Calculated properties

| formula | symmetry | method | remark | E<sub>form</sub> [eV atom⁻¹] |
|---|---|---|---|---|
| NiCu<sub>2</sub>In | P4/mmm, #123 | hybrid DFT (HSE06) | doubtful: it includes the strain energy of another functional's geometry | -0.06 |